According to r2SCAN, interstitial C atom in the vicinity of the a-Al2O3/a-InGaZn4O7 interface (5.7 Å into the amorphous InGaZn4O7 from interface 2, bonded to 3 O at charge +4, bonded to 1 In + 2 O at charge +2) (remark: one site in one model; a metastable level in HSE06; the glass itself may hold the carrier; includes a wider rearrangement of the stack; not converged with the cell's size; its depth differs with its charge; the same calculation in HSE06 missed its lab check) has an Et − Ev (+3/+2), a-InGaZn4O7 of 0.19 eV.